Crystal & Symmetry & Functional & Volume per atom [Å^3/atom] \\
\hline
Zr4Ge2CN & P-3m1 & LDA & 15.5 \\